crystal & space group & method & result \\
\hline
NaSrP3O9 & P-1 & DFT (r2SCAN) & electron density of states mass 0.52 m_e; effective density of conduction states at 300 K 9.3e+18 per cm³; distance to the next conduction band 1.87 eV; hole mass 7.6 m_e; hole density of states mass 8.5 m_e; effective density of valence states at 300 K 6.2e+20 per cm³ \\
monoclinic RbCs5H6 & C2/m, no. 12 & r2SCAN+rVV10 & electron density of states mass 0.93 m_e; effective density of conduction states at 300 K 2.2e+19 per cm³; distance to the next conduction band 0.73 eV; hole mass 0.82 m_e; hole density of states mass 1.9 m_e; effective density of valence states at 300 K 6.6e+19 per cm³ \\
rhombohedral nickel(III) fluoride (NiF3) & R-3, no. 148 & r2SCAN+U & electron density of states mass 7.1 m_e; effective density of conduction states at 300 K 4.7e+20 per cm³; distance to the next conduction band of its spin 0.15 eV; distance to the conduction bottom of the other spin 0.57 eV; hole mass 7.4 m_e; hole density of states mass 9.7 m_e \\
tetragonal ThK2Br2Cl4 & I4/mmm, no. 139 & r2SCAN+rVV10 & electron density of states mass 5.4 m_e; effective density of conduction states at 300 K 3.1e+20 per cm³; distance to the next conduction band 0.22 eV; hole mass 2.3 m_e; hole density of states mass 5.9 m_e; effective density of valence states at 300 K 3.6e+20 per cm³ \\
monoclinic Ba3SbP & P21/c, no. 14 & r2SCAN+rVV10 & electron density of states mass 1.8 m_e; effective density of conduction states at 300 K 6e+19 per cm³; distance to the next conduction band 0.00 eV; hole mass 1.9 m_e; hole density of states mass 6.0 m_e; effective density of valence states at 300 K 3.7e+20 per cm³ \\
Fr3O4At & Imm2 & r2SCAN+rVV10 & electron density of states mass 2.8 m_e; effective density of conduction states at 300 K 1.2e+20 per cm³; distance to the next conduction band 0.50 eV; hole mass 1.3 m_e; hole density of states mass 6.7 m_e; effective density of valence states at 300 K 4.4e+20 per cm³ \\
orthorhombic SnMn2PbO8 & Cmmm, no. 65 & r2SCAN+U & electron density of states mass 0.40 m_e; effective density of conduction states at 300 K 6.4e+18 per cm³; distance to the next conduction band of its spin 0.60 eV; hole mass 1.9 m_e; hole density of states mass 1.8 m_e; effective density of valence states at 300 K 6.3e+19 per cm³ \\
triclinic MoPr2Te4O14 & P-1, no. 2 & DFT (r2SCAN) & electron density of states mass 2.0 m_e; effective density of conduction states at 300 K 7.2e+19 per cm³; distance to the next conduction band 0.19 eV; hole mass 2.8 m_e; hole density of states mass 3.8 m_e; effective density of valence states at 300 K 1.8e+20 per cm³ \\